{"formula": "chalcopyrite CuBSe2", "sg": "I-42d", "case": "temperature: 300, mass of: Cu, mass: 39.3", "xc": "Boltzmann equation in r2SCAN, with Cu's mass set to 39.3", "directionally averaged κL at 300 K from the r2SCAN phonon BTE with one element's mass altered [W/m-K]": 10.40, "r2SCAN Boltzmann-transport lattice thermal conductivity κl along the best-conducting direction at 300 K after mass substitution on one element [W/m-K]": 10.99, "κ_lat along the lowest-conductivity axis (T = 300 K, BTE, r²SCAN, mass of one atomic species changed) [W/m-K]": 10.11, "lattice thermal conductivity anisotropy κ_max/κ_min at 300 K with one element's mass changed (BTE, r2SCAN)": 1.09, "mean phonon thermal conductivity of the isotopically pure crystal at 300 K from the Boltzmann transport equation in r2SCAN, with the mass of one element altered [W/m-K]": 10.85, "average phonon linewidth-to-frequency ratio at 300 K from the r2SCAN Boltzmann transport equation with the mass of one element modified [%]": 1.10}
{"formula": "Mg₂CdZn₂S₅ (magnesium cadmium zinc sulfide)", "sg": "#119", "case": "temperature: 300, mass of: Cd, mass: 200.6", "xc": "Boltzmann equation in r2SCAN, with Cd's mass set to 200.6", "directionally averaged κL at 300 K from the r2SCAN phonon BTE with one element's mass altered [W/m-K]": 7.93, "r2SCAN Boltzmann-transport lattice thermal conductivity κl along the best-conducting direction at 300 K after mass substitution on one element [W/m-K]": 9.42, "κ_lat along the lowest-conductivity axis (T = 300 K, BTE, r²SCAN, mass of one atomic species changed) [W/m-K]": 4.93, "lattice thermal conductivity anisotropy κ_max/κ_min at 300 K with one element's mass changed (BTE, r2SCAN)": 1.91, "mean phonon thermal conductivity of the isotopically pure crystal at 300 K from the Boltzmann transport equation in r2SCAN, with the mass of one element altered [W/m-K]": 8.26, "average phonon linewidth-to-frequency ratio at 300 K from the r2SCAN Boltzmann transport equation with the mass of one element modified [%]": 1.40}
{"formula": "AgZn2AlTe4", "sg": "I-42m", "case": "temperature: 300, mass of: Te, mass: 79.0", "xc": "Boltzmann equation in r2SCAN+rVV10, with Te's mass set to 79", "directionally averaged κL at 300 K from the r2SCAN phonon BTE with one element's mass altered [W/m-K]": 3.99, "r2SCAN Boltzmann-transport lattice thermal conductivity κl along the best-conducting direction at 300 K after mass substitution on one element [W/m-K]": 4.15, "κ_lat along the lowest-conductivity axis (T = 300 K, BTE, r²SCAN, mass of one atomic species changed) [W/m-K]": 3.68, "lattice thermal conductivity anisotropy κ_max/κ_min at 300 K with one element's mass changed (BTE, r2SCAN)": 1.13, "mean phonon thermal conductivity of the isotopically pure crystal at 300 K from the Boltzmann transport equation in r2SCAN, with the mass of one element altered [W/m-K]": 4.04, "average phonon linewidth-to-frequency ratio at 300 K from the r2SCAN Boltzmann transport equation with the mass of one element modified [%]": 1.86}
{"formula": "MgHg₂Se₃ (magnesium mercury selenide)", "sg": "#44", "case": "temperature: 300, mass of: Se, mass: 32.1", "xc": "Boltzmann equation in r2SCAN+rVV10, with Se's mass set to 32.1", "directionally averaged κL at 300 K from the r2SCAN phonon BTE with one element's mass altered [W/m-K]": 0.73, "r2SCAN Boltzmann-transport lattice thermal conductivity κl along the best-conducting direction at 300 K after mass substitution on one element [W/m-K]": 1.32, "κ_lat along the lowest-conductivity axis (T = 300 K, BTE, r²SCAN, mass of one atomic species changed) [W/m-K]": 0.37, "lattice thermal conductivity anisotropy κ_max/κ_min at 300 K with one element's mass changed (BTE, r2SCAN)": 3.53, "mean phonon thermal conductivity of the isotopically pure crystal at 300 K from the Boltzmann transport equation in r2SCAN, with the mass of one element altered [W/m-K]": 0.74, "average phonon linewidth-to-frequency ratio at 300 K from the r2SCAN Boltzmann transport equation with the mass of one element modified [%]": 7.94}
{"formula": "Zn₂Ge₃O₈", "sg": "#12", "case": "temperature: 300, mass of: Ge, mass: 118.7", "xc": "Boltzmann equation in r2SCAN, with Ge's mass set to 118.7", "directionally averaged κL at 300 K from the r2SCAN phonon BTE with one element's mass altered [W/m-K]": 14.00, "r2SCAN Boltzmann-transport lattice thermal conductivity κl along the best-conducting direction at 300 K after mass substitution on one element [W/m-K]": 16.90, "κ_lat along the lowest-conductivity axis (T = 300 K, BTE, r²SCAN, mass of one atomic species changed) [W/m-K]": 10.66, "lattice thermal conductivity anisotropy κ_max/κ_min at 300 K with one element's mass changed (BTE, r2SCAN)": 1.59, "mean phonon thermal conductivity of the isotopically pure crystal at 300 K from the Boltzmann transport equation in r2SCAN, with the mass of one element altered [W/m-K]": 14.33, "average phonon linewidth-to-frequency ratio at 300 K from the r2SCAN Boltzmann transport equation with the mass of one element modified [%]": 1.65}
{"formula": "Al4As2O9", "sg": "Pbam", "case": "temperature: 300, mass of: As, mass: 209.0", "xc": "Boltzmann equation in r2SCAN, with As's mass set to 209", "directionally averaged κL at 300 K from the r2SCAN phonon BTE with one element's mass altered [W/m-K]": 15.93, "r2SCAN Boltzmann-transport lattice thermal conductivity κl along the best-conducting direction at 300 K after mass substitution on one element [W/m-K]": 19.99, "κ_lat along the lowest-conductivity axis (T = 300 K, BTE, r²SCAN, mass of one atomic species changed) [W/m-K]": 12.71, "lattice thermal conductivity anisotropy κ_max/κ_min at 300 K with one element's mass changed (BTE, r2SCAN)": 1.57, "mean phonon thermal conductivity of the isotopically pure crystal at 300 K from the Boltzmann transport equation in r2SCAN, with the mass of one element altered [W/m-K]": 15.97, "average phonon linewidth-to-frequency ratio at 300 K from the r2SCAN Boltzmann transport equation with the mass of one element modified [%]": 0.92}
{"formula": "Ca₄GdSe₅ (calcium gadolinium selenide)", "sg": "#87", "case": "temperature: 300, mass of: Gd, mass: 40.1", "xc": "Boltzmann equation in r2SCAN, with Gd's mass set to 40.1", "remark": "without scattering by electrons or spins; metallic, and in good metals electrons carry most of the heat; the lattice part leaves out scattering by electrons, so may be too high", "directionally averaged κL at 300 K from the r2SCAN phonon BTE with one element's mass altered [W/m-K]": 16.43, "r2SCAN Boltzmann-transport lattice thermal conductivity κl along the best-conducting direction at 300 K after mass substitution on one element [W/m-K]": 17.61, "κ_lat along the lowest-conductivity axis (T = 300 K, BTE, r²SCAN, mass of one atomic species changed) [W/m-K]": 15.83, "lattice thermal conductivity anisotropy κ_max/κ_min at 300 K with one element's mass changed (BTE, r2SCAN)": 1.11, "mean phonon thermal conductivity of the isotopically pure crystal at 300 K from the Boltzmann transport equation in r2SCAN, with the mass of one element altered [W/m-K]": 17.97, "BTE-calculated LTC along the a axis at 300 K using r2SCAN with one element assigned a different mass [W/m-K]": 15.83}
{"formula": "chalcopyrite LiGaTe2", "sg": "I-42d", "case": "temperature: 300, grain: 20, mass of: Li, mass: 107.9", "xc": "Boltzmann equation in r2SCAN+rVV10, with Li's mass set to 107.9", "directionally averaged κL at 300 K from the r2SCAN phonon BTE with one element's mass altered [W/m-K]": 2.67, "r2SCAN Boltzmann-transport lattice thermal conductivity κl along the best-conducting direction at 300 K after mass substitution on one element [W/m-K]": 3.01, "κ_lat along the lowest-conductivity axis (T = 300 K, BTE, r²SCAN, mass of one atomic species changed) [W/m-K]": 2.50, "lattice thermal conductivity anisotropy κ_max/κ_min at 300 K with one element's mass changed (BTE, r2SCAN)": 1.21, "mean phonon thermal conductivity of the isotopically pure crystal at 300 K from the Boltzmann transport equation in r2SCAN, with the mass of one element altered [W/m-K]": 2.73, "average phonon linewidth-to-frequency ratio at 300 K from the r2SCAN Boltzmann transport equation with the mass of one element modified [%]": 1.55}
{"formula": "BeCu₂SiTe₄", "sg": "#121", "case": "temperature: 300, mass of: Te, mass: 79.0", "xc": "Boltzmann equation in r2SCAN, with Te's mass set to 79", "directionally averaged κL at 300 K from the r2SCAN phonon BTE with one element's mass altered [W/m-K]": 11.44, "r2SCAN Boltzmann-transport lattice thermal conductivity κl along the best-conducting direction at 300 K after mass substitution on one element [W/m-K]": 12.63, "κ_lat along the lowest-conductivity axis (T = 300 K, BTE, r²SCAN, mass of one atomic species changed) [W/m-K]": 9.05, "lattice thermal conductivity anisotropy κ_max/κ_min at 300 K with one element's mass changed (BTE, r2SCAN)": 1.40, "mean phonon thermal conductivity of the isotopically pure crystal at 300 K from the Boltzmann transport equation in r2SCAN, with the mass of one element altered [W/m-K]": 11.68, "average phonon linewidth-to-frequency ratio at 300 K from the r2SCAN Boltzmann transport equation with the mass of one element modified [%]": 0.99}
{"formula": "Hg₂CdS₃ (mercury cadmium sulfide)", "sg": "#9", "case": "temperature: 300, mass of: Cd, mass: 200.6", "xc": "Boltzmann equation in r2SCAN, with Cd's mass set to 200.6", "directionally averaged κL at 300 K from the r2SCAN phonon BTE with one element's mass altered [W/m-K]": 0.70, "r2SCAN Boltzmann-transport lattice thermal conductivity κl along the best-conducting direction at 300 K after mass substitution on one element [W/m-K]": 0.78, "κ_lat along the lowest-conductivity axis (T = 300 K, BTE, r²SCAN, mass of one atomic species changed) [W/m-K]": 0.64, "lattice thermal conductivity anisotropy κ_max/κ_min at 300 K with one element's mass changed (BTE, r2SCAN)": 1.23, "mean phonon thermal conductivity of the isotopically pure crystal at 300 K from the Boltzmann transport equation in r2SCAN, with the mass of one element altered [W/m-K]": 0.70, "average phonon linewidth-to-frequency ratio at 300 K from the r2SCAN Boltzmann transport equation with the mass of one element modified [%]": 7.11}
{"formula": "ScNaGe₂O₆ pyroxene", "case": "temperature: 300, mass of: Ge, mass: 28.1", "xc": "Boltzmann equation in r2SCAN, with Ge's mass set to 28.1", "directionally averaged κL at 300 K from the r2SCAN phonon BTE with one element's mass altered [W/m-K]": 2.97, "r2SCAN Boltzmann-transport lattice thermal conductivity κl along the best-conducting direction at 300 K after mass substitution on one element [W/m-K]": 4.09, "κ_lat along the lowest-conductivity axis (T = 300 K, BTE, r²SCAN, mass of one atomic species changed) [W/m-K]": 2.34, "lattice thermal conductivity anisotropy κ_max/κ_min at 300 K with one element's mass changed (BTE, r2SCAN)": 1.75, "mean phonon thermal conductivity of the isotopically pure crystal at 300 K from the Boltzmann transport equation in r2SCAN, with the mass of one element altered [W/m-K]": 2.98, "average phonon linewidth-to-frequency ratio at 300 K from the r2SCAN Boltzmann transport equation with the mass of one element modified [%]": 3.40}
{"formula": "BaSiN₂", "sg": "#64", "case": "temperature: 300, mass of: Ba, mass: 28.0", "xc": "Boltzmann equation in r2SCAN, with Ba's mass set to 28", "directionally averaged κL at 300 K from the r2SCAN phonon BTE with one element's mass altered [W/m-K]": 10.18, "r2SCAN Boltzmann-transport lattice thermal conductivity κl along the best-conducting direction at 300 K after mass substitution on one element [W/m-K]": 13.28, "κ_lat along the lowest-conductivity axis (T = 300 K, BTE, r²SCAN, mass of one atomic species changed) [W/m-K]": 5.74, "lattice thermal conductivity anisotropy κ_max/κ_min at 300 K with one element's mass changed (BTE, r2SCAN)": 2.31, "mean phonon thermal conductivity of the isotopically pure crystal at 300 K from the Boltzmann transport equation in r2SCAN, with the mass of one element altered [W/m-K]": 10.23, "average phonon linewidth-to-frequency ratio at 300 K from the r2SCAN Boltzmann transport equation with the mass of one element modified [%]": 1.07}
{"formula": "YbF2", "sg": "Fm-3m", "case": "temperature: 300, mass of: Yb, mass: 152.0", "xc": "Boltzmann equation in r2SCAN, with Yb's mass set to 152", "remark": "without scattering by electrons", "directionally averaged κL at 300 K from the r2SCAN phonon BTE with one element's mass altered [W/m-K]": 4.56, "r2SCAN Boltzmann-transport lattice thermal conductivity κl along the best-conducting direction at 300 K after mass substitution on one element [W/m-K]": 4.56, "κ_lat along the lowest-conductivity axis (T = 300 K, BTE, r²SCAN, mass of one atomic species changed) [W/m-K]": 4.56, "lattice thermal conductivity anisotropy κ_max/κ_min at 300 K with one element's mass changed (BTE, r2SCAN)": 1.00, "mean phonon thermal conductivity of the isotopically pure crystal at 300 K from the Boltzmann transport equation in r2SCAN, with the mass of one element altered [W/m-K]": 4.57, "BTE-calculated LTC along the a axis at 300 K using r2SCAN with one element assigned a different mass [W/m-K]": 4.56}
{"formula": "InSiSe₃", "sg": "#162", "case": "temperature: 300, mass of: Se, mass: 127.6", "xc": "Boltzmann equation in r2SCAN+rVV10, with Se's mass set to 127.6", "directionally averaged κL at 300 K from the r2SCAN phonon BTE with one element's mass altered [W/m-K]": 3.41, "r2SCAN Boltzmann-transport lattice thermal conductivity κl along the best-conducting direction at 300 K after mass substitution on one element [W/m-K]": 4.47, "κ_lat along the lowest-conductivity axis (T = 300 K, BTE, r²SCAN, mass of one atomic species changed) [W/m-K]": 1.29, "lattice thermal conductivity anisotropy κ_max/κ_min at 300 K with one element's mass changed (BTE, r2SCAN)": 3.48, "mean phonon thermal conductivity of the isotopically pure crystal at 300 K from the Boltzmann transport equation in r2SCAN, with the mass of one element altered [W/m-K]": 3.46, "average phonon linewidth-to-frequency ratio at 300 K from the r2SCAN Boltzmann transport equation with the mass of one element modified [%]": 1.68}
{"formula": "Sr₂ErNbO₆ (strontium erbium niobium oxide)", "sg": "#14", "case": "temperature: 300, mass of: Nb, mass: 180.9", "xc": "Boltzmann equation in r2SCAN, with Nb's mass set to 180.9", "directionally averaged κL at 300 K from the r2SCAN phonon BTE with one element's mass altered [W/m-K]": 3.16, "r2SCAN Boltzmann-transport lattice thermal conductivity κl along the best-conducting direction at 300 K after mass substitution on one element [W/m-K]": 3.31, "κ_lat along the lowest-conductivity axis (T = 300 K, BTE, r²SCAN, mass of one atomic species changed) [W/m-K]": 3.09, "lattice thermal conductivity anisotropy κ_max/κ_min at 300 K with one element's mass changed (BTE, r2SCAN)": 1.07, "mean phonon thermal conductivity of the isotopically pure crystal at 300 K from the Boltzmann transport equation in r2SCAN, with the mass of one element altered [W/m-K]": 3.16, "average phonon linewidth-to-frequency ratio at 300 K from the r2SCAN Boltzmann transport equation with the mass of one element modified [%]": 3.30}
{"formula": "MgCd₂Se₃ (magnesium cadmium selenide)", "sg": "#44", "case": "temperature: 300, mass of: Se, mass: 32.1", "xc": "Boltzmann equation in r2SCAN+rVV10, with Se's mass set to 32.1", "directionally averaged κL at 300 K from the r2SCAN phonon BTE with one element's mass altered [W/m-K]": 6.37, "r2SCAN Boltzmann-transport lattice thermal conductivity κl along the best-conducting direction at 300 K after mass substitution on one element [W/m-K]": 7.64, "κ_lat along the lowest-conductivity axis (T = 300 K, BTE, r²SCAN, mass of one atomic species changed) [W/m-K]": 5.13, "lattice thermal conductivity anisotropy κ_max/κ_min at 300 K with one element's mass changed (BTE, r2SCAN)": 1.49, "mean phonon thermal conductivity of the isotopically pure crystal at 300 K from the Boltzmann transport equation in r2SCAN, with the mass of one element altered [W/m-K]": 6.54, "average phonon linewidth-to-frequency ratio at 300 K from the r2SCAN Boltzmann transport equation with the mass of one element modified [%]": 1.31}
{"formula": "Nd2GeI2", "sg": "P-3m1", "case": "temperature: 300, mass of: I, mass: 79.9", "xc": "Boltzmann equation in r2SCAN+rVV10, with I's mass set to 79.9", "directionally averaged κL at 300 K from the r2SCAN phonon BTE with one element's mass altered [W/m-K]": 5.30, "r2SCAN Boltzmann-transport lattice thermal conductivity κl along the best-conducting direction at 300 K after mass substitution on one element [W/m-K]": 7.46, "κ_lat along the lowest-conductivity axis (T = 300 K, BTE, r²SCAN, mass of one atomic species changed) [W/m-K]": 1.00, "lattice thermal conductivity anisotropy κ_max/κ_min at 300 K with one element's mass changed (BTE, r2SCAN)": 7.49, "mean phonon thermal conductivity of the isotopically pure crystal at 300 K from the Boltzmann transport equation in r2SCAN, with the mass of one element altered [W/m-K]": 5.40, "average phonon linewidth-to-frequency ratio at 300 K from the r2SCAN Boltzmann transport equation with the mass of one element modified [%]": 0.73}
{"formula": "half-Heusler NiLuSb", "case": "temperature: 300, mass of: Ni, mass: 28.0", "xc": "Boltzmann equation in r2SCAN, with Ni's mass set to 28", "directionally averaged κL at 300 K from the r2SCAN phonon BTE with one element's mass altered [W/m-K]": 18.91, "r2SCAN Boltzmann-transport lattice thermal conductivity κl along the best-conducting direction at 300 K after mass substitution on one element [W/m-K]": 18.91, "κ_lat along the lowest-conductivity axis (T = 300 K, BTE, r²SCAN, mass of one atomic species changed) [W/m-K]": 18.91, "lattice thermal conductivity anisotropy κ_max/κ_min at 300 K with one element's mass changed (BTE, r2SCAN)": 1.00, "mean phonon thermal conductivity of the isotopically pure crystal at 300 K from the Boltzmann transport equation in r2SCAN, with the mass of one element altered [W/m-K]": 19.04, "average phonon linewidth-to-frequency ratio at 300 K from the r2SCAN Boltzmann transport equation with the mass of one element modified [%]": 0.64}
{"formula": "SrZnOTe", "sg": "P63mc", "case": "temperature: 300, mass of: Sr, mass: 177.0", "xc": "Boltzmann equation in r2SCAN, with Sr's mass set to 177", "directionally averaged κL at 300 K from the r2SCAN phonon BTE with one element's mass altered [W/m-K]": 4.41, "r2SCAN Boltzmann-transport lattice thermal conductivity κl along the best-conducting direction at 300 K after mass substitution on one element [W/m-K]": 5.54, "κ_lat along the lowest-conductivity axis (T = 300 K, BTE, r²SCAN, mass of one atomic species changed) [W/m-K]": 2.16, "lattice thermal conductivity anisotropy κ_max/κ_min at 300 K with one element's mass changed (BTE, r2SCAN)": 2.57, "mean phonon thermal conductivity of the isotopically pure crystal at 300 K from the Boltzmann transport equation in r2SCAN, with the mass of one element altered [W/m-K]": 4.48, "average phonon linewidth-to-frequency ratio at 300 K from the r2SCAN Boltzmann transport equation with the mass of one element modified [%]": 1.53}
{"formula": "Zn₂GeSe₄", "sg": "#121", "case": "temperature: 300, mass of: Zn, mass: 112.4", "xc": "Boltzmann equation in r2SCAN, with Zn's mass set to 112.4", "directionally averaged κL at 300 K from the r2SCAN phonon BTE with one element's mass altered [W/m-K]": 5.97, "r2SCAN Boltzmann-transport lattice thermal conductivity κl along the best-conducting direction at 300 K after mass substitution on one element [W/m-K]": 7.53, "κ_lat along the lowest-conductivity axis (T = 300 K, BTE, r²SCAN, mass of one atomic species changed) [W/m-K]": 5.19, "lattice thermal conductivity anisotropy κ_max/κ_min at 300 K with one element's mass changed (BTE, r2SCAN)": 1.45, "mean phonon thermal conductivity of the isotopically pure crystal at 300 K from the Boltzmann transport equation in r2SCAN, with the mass of one element altered [W/m-K]": 6.17, "average phonon linewidth-to-frequency ratio at 300 K from the r2SCAN Boltzmann transport equation with the mass of one element modified [%]": 1.20}
{"formula": "CuHg₂AlTe₄ (copper mercury aluminum telluride)", "sg": "#82", "case": "temperature: 300, mass of: Hg, mass: 112.4", "xc": "Boltzmann equation in r2SCAN+rVV10, with Hg's mass set to 112.4", "directionally averaged κL at 300 K from the r2SCAN phonon BTE with one element's mass altered [W/m-K]": 1.56, "r2SCAN Boltzmann-transport lattice thermal conductivity κl along the best-conducting direction at 300 K after mass substitution on one element [W/m-K]": 1.58, "κ_lat along the lowest-conductivity axis (T = 300 K, BTE, r²SCAN, mass of one atomic species changed) [W/m-K]": 1.55, "lattice thermal conductivity anisotropy κ_max/κ_min at 300 K with one element's mass changed (BTE, r2SCAN)": 1.02, "mean phonon thermal conductivity of the isotopically pure crystal at 300 K from the Boltzmann transport equation in r2SCAN, with the mass of one element altered [W/m-K]": 1.57, "average phonon linewidth-to-frequency ratio at 300 K from the r2SCAN Boltzmann transport equation with the mass of one element modified [%]": 3.70}
{"formula": "Cd₃MnTe₄ (cadmium manganese telluride)", "sg": "#121", "case": "temperature: 300, mass of: Mn, mass: 112.4", "xc": "Boltzmann equation in r2SCAN, with Mn's mass set to 112.4", "remark": "without scattering by spins", "directionally averaged κL at 300 K from the r2SCAN phonon BTE with one element's mass altered [W/m-K]": 5.30, "r2SCAN Boltzmann-transport lattice thermal conductivity κl along the best-conducting direction at 300 K after mass substitution on one element [W/m-K]": 5.37, "κ_lat along the lowest-conductivity axis (T = 300 K, BTE, r²SCAN, mass of one atomic species changed) [W/m-K]": 5.15, "lattice thermal conductivity anisotropy κ_max/κ_min at 300 K with one element's mass changed (BTE, r2SCAN)": 1.04, "mean phonon thermal conductivity of the isotopically pure crystal at 300 K from the Boltzmann transport equation in r2SCAN, with the mass of one element altered [W/m-K]": 5.36, "BTE-calculated LTC along the a axis at 300 K using r2SCAN with one element assigned a different mass [W/m-K]": 5.37}
{"formula": "Na₆Hf₂O₇ (sodium hafnium oxide)", "sg": "#15", "case": "temperature: 300, mass of: Na, mass: 137.0", "xc": "Boltzmann equation in r2SCAN, with Na's mass set to 137", "directionally averaged κL at 300 K from the r2SCAN phonon BTE with one element's mass altered [W/m-K]": 2.44, "r2SCAN Boltzmann-transport lattice thermal conductivity κl along the best-conducting direction at 300 K after mass substitution on one element [W/m-K]": 2.66, "κ_lat along the lowest-conductivity axis (T = 300 K, BTE, r²SCAN, mass of one atomic species changed) [W/m-K]": 2.16, "lattice thermal conductivity anisotropy κ_max/κ_min at 300 K with one element's mass changed (BTE, r2SCAN)": 1.23, "mean phonon thermal conductivity of the isotopically pure crystal at 300 K from the Boltzmann transport equation in r2SCAN, with the mass of one element altered [W/m-K]": 2.44, "average phonon linewidth-to-frequency ratio at 300 K from the r2SCAN Boltzmann transport equation with the mass of one element modified [%]": 2.68}
{"formula": "Sr2Zr7O16", "sg": "R-3", "case": "temperature: 300, mass of: Sr, mass: 137.3", "xc": "Boltzmann equation in r2SCAN, with Sr's mass set to 137.3", "directionally averaged κL at 300 K from the r2SCAN phonon BTE with one element's mass altered [W/m-K]": 4.92, "r2SCAN Boltzmann-transport lattice thermal conductivity κl along the best-conducting direction at 300 K after mass substitution on one element [W/m-K]": 5.42, "κ_lat along the lowest-conductivity axis (T = 300 K, BTE, r²SCAN, mass of one atomic species changed) [W/m-K]": 4.67, "lattice thermal conductivity anisotropy κ_max/κ_min at 300 K with one element's mass changed (BTE, r2SCAN)": 1.16, "mean phonon thermal conductivity of the isotopically pure crystal at 300 K from the Boltzmann transport equation in r2SCAN, with the mass of one element altered [W/m-K]": 4.93, "average phonon linewidth-to-frequency ratio at 300 K from the r2SCAN Boltzmann transport equation with the mass of one element modified [%]": 2.40}
{"formula": "MnIrO₄ (manganese iridium oxide)", "sg": "#109", "case": "temperature: 300, mass of: Ir, mass: 54.9", "xc": "Boltzmann equation in r2SCAN, with Ir's mass set to 54.9", "remark": "without scattering by spins", "directionally averaged κL at 300 K from the r2SCAN phonon BTE with one element's mass altered [W/m-K]": 51.77, "r2SCAN Boltzmann-transport lattice thermal conductivity κl along the best-conducting direction at 300 K after mass substitution on one element [W/m-K]": 65.45, "κ_lat along the lowest-conductivity axis (T = 300 K, BTE, r²SCAN, mass of one atomic species changed) [W/m-K]": 44.93, "lattice thermal conductivity anisotropy κ_max/κ_min at 300 K with one element's mass changed (BTE, r2SCAN)": 1.46, "mean phonon thermal conductivity of the isotopically pure crystal at 300 K from the Boltzmann transport equation in r2SCAN, with the mass of one element altered [W/m-K]": 51.88, "BTE-calculated LTC along the a axis at 300 K using r2SCAN with one element assigned a different mass [W/m-K]": 44.93}
{"formula": "MgHgSi2P4", "sg": "I-4", "case": "temperature: 300, mass of: Mg, mass: 200.6", "xc": "Boltzmann equation in r2SCAN, with Mg's mass set to 200.6", "directionally averaged κL at 300 K from the r2SCAN phonon BTE with one element's mass altered [W/m-K]": 5.83, "r2SCAN Boltzmann-transport lattice thermal conductivity κl along the best-conducting direction at 300 K after mass substitution on one element [W/m-K]": 5.93, "κ_lat along the lowest-conductivity axis (T = 300 K, BTE, r²SCAN, mass of one atomic species changed) [W/m-K]": 5.64, "lattice thermal conductivity anisotropy κ_max/κ_min at 300 K with one element's mass changed (BTE, r2SCAN)": 1.05, "mean phonon thermal conductivity of the isotopically pure crystal at 300 K from the Boltzmann transport equation in r2SCAN, with the mass of one element altered [W/m-K]": 6.13, "average phonon linewidth-to-frequency ratio at 300 K from the r2SCAN Boltzmann transport equation with the mass of one element modified [%]": 1.01}
{"formula": "Cu2CdSiTe2Se2", "sg": "Fmm2", "case": "temperature: 300, mass of: Cd, mass: 200.6", "xc": "Boltzmann equation in r2SCAN+rVV10, with Cd's mass set to 200.6", "directionally averaged κL at 300 K from the r2SCAN phonon BTE with one element's mass altered [W/m-K]": 2.66, "r2SCAN Boltzmann-transport lattice thermal conductivity κl along the best-conducting direction at 300 K after mass substitution on one element [W/m-K]": 2.89, "κ_lat along the lowest-conductivity axis (T = 300 K, BTE, r²SCAN, mass of one atomic species changed) [W/m-K]": 2.24, "lattice thermal conductivity anisotropy κ_max/κ_min at 300 K with one element's mass changed (BTE, r2SCAN)": 1.29, "mean phonon thermal conductivity of the isotopically pure crystal at 300 K from the Boltzmann transport equation in r2SCAN, with the mass of one element altered [W/m-K]": 2.68, "average phonon linewidth-to-frequency ratio at 300 K from the r2SCAN Boltzmann transport equation with the mass of one element modified [%]": 2.90}
{"formula": "Cs₂Zn₃SnP₄ (cesium zinc tin phosphide)", "sg": "#21", "case": "temperature: 300, mass of: Cs, mass: 23.0", "xc": "Boltzmann equation in r2SCAN+rVV10, with Cs's mass set to 23", "directionally averaged κL at 300 K from the r2SCAN phonon BTE with one element's mass altered [W/m-K]": 2.02, "r2SCAN Boltzmann-transport lattice thermal conductivity κl along the best-conducting direction at 300 K after mass substitution on one element [W/m-K]": 2.58, "κ_lat along the lowest-conductivity axis (T = 300 K, BTE, r²SCAN, mass of one atomic species changed) [W/m-K]": 0.96, "lattice thermal conductivity anisotropy κ_max/κ_min at 300 K with one element's mass changed (BTE, r2SCAN)": 2.69, "mean phonon thermal conductivity of the isotopically pure crystal at 300 K from the Boltzmann transport equation in r2SCAN, with the mass of one element altered [W/m-K]": 2.04, "average phonon linewidth-to-frequency ratio at 300 K from the r2SCAN Boltzmann transport equation with the mass of one element modified [%]": 3.80}
{"formula": "Cu2HgSiS4", "sg": "Pmn21", "case": "temperature: 300, mass of: Hg, mass: 112.4", "xc": "Boltzmann equation in r2SCAN, with Hg's mass set to 112.4", "directionally averaged κL at 300 K from the r2SCAN phonon BTE with one element's mass altered [W/m-K]": 1.77, "r2SCAN Boltzmann-transport lattice thermal conductivity κl along the best-conducting direction at 300 K after mass substitution on one element [W/m-K]": 1.94, "κ_lat along the lowest-conductivity axis (T = 300 K, BTE, r²SCAN, mass of one atomic species changed) [W/m-K]": 1.46, "lattice thermal conductivity anisotropy κ_max/κ_min at 300 K with one element's mass changed (BTE, r2SCAN)": 1.33, "mean phonon thermal conductivity of the isotopically pure crystal at 300 K from the Boltzmann transport equation in r2SCAN, with the mass of one element altered [W/m-K]": 1.78, "average phonon linewidth-to-frequency ratio at 300 K from the r2SCAN Boltzmann transport equation with the mass of one element modified [%]": 4.20}
{"formula": "AgCu₂TaSe₄ (silver copper tantalum selenide)", "sg": "#111", "case": "temperature: 300, mass of: Ag, mass: 300.0", "xc": "Boltzmann equation in r2SCAN+rVV10, with Ag's mass set to 300", "directionally averaged κL at 300 K from the r2SCAN phonon BTE with one element's mass altered [W/m-K]": 2.57, "r2SCAN Boltzmann-transport lattice thermal conductivity κl along the best-conducting direction at 300 K after mass substitution on one element [W/m-K]": 2.69, "κ_lat along the lowest-conductivity axis (T = 300 K, BTE, r²SCAN, mass of one atomic species changed) [W/m-K]": 2.34, "lattice thermal conductivity anisotropy κ_max/κ_min at 300 K with one element's mass changed (BTE, r2SCAN)": 1.15, "mean phonon thermal conductivity of the isotopically pure crystal at 300 K from the Boltzmann transport equation in r2SCAN, with the mass of one element altered [W/m-K]": 2.59, "average phonon linewidth-to-frequency ratio at 300 K from the r2SCAN Boltzmann transport equation with the mass of one element modified [%]": 2.20}
{"formula": "CrP₂O₇", "sg": "#4", "case": "temperature: 300, mass of: Cr, mass: 200.0", "xc": "Boltzmann equation in r2SCAN, with Cr's mass set to 200", "remark": "without scattering by spins", "directionally averaged κL at 300 K from the r2SCAN phonon BTE with one element's mass altered [W/m-K]": 3.77, "r2SCAN Boltzmann-transport lattice thermal conductivity κl along the best-conducting direction at 300 K after mass substitution on one element [W/m-K]": 5.44, "κ_lat along the lowest-conductivity axis (T = 300 K, BTE, r²SCAN, mass of one atomic species changed) [W/m-K]": 2.86, "lattice thermal conductivity anisotropy κ_max/κ_min at 300 K with one element's mass changed (BTE, r2SCAN)": 1.90, "mean phonon thermal conductivity of the isotopically pure crystal at 300 K from the Boltzmann transport equation in r2SCAN, with the mass of one element altered [W/m-K]": 3.78, "BTE-calculated LTC along the a axis at 300 K using r2SCAN with one element assigned a different mass [W/m-K]": 5.13}
{"formula": "Gd₂Ni₂Cl (gadolinium nickel chloride)", "sg": "#187", "case": "temperature: 300, mass of: Cl, mass: 1.0", "xc": "Boltzmann equation in r2SCAN+rVV10, with Cl's mass set to 1", "remark": "without scattering by electrons or spins; metallic, and in good metals electrons carry most of the heat; the lattice part leaves out scattering by electrons, so may be too high", "directionally averaged κL at 300 K from the r2SCAN phonon BTE with one element's mass altered [W/m-K]": 3.27, "r2SCAN Boltzmann-transport lattice thermal conductivity κl along the best-conducting direction at 300 K after mass substitution on one element [W/m-K]": 3.95, "κ_lat along the lowest-conductivity axis (T = 300 K, BTE, r²SCAN, mass of one atomic species changed) [W/m-K]": 1.91, "lattice thermal conductivity anisotropy κ_max/κ_min at 300 K with one element's mass changed (BTE, r2SCAN)": 2.07, "mean phonon thermal conductivity of the isotopically pure crystal at 300 K from the Boltzmann transport equation in r2SCAN, with the mass of one element altered [W/m-K]": 3.30, "BTE-calculated LTC along the a axis at 300 K using r2SCAN with one element assigned a different mass [W/m-K]": 3.95}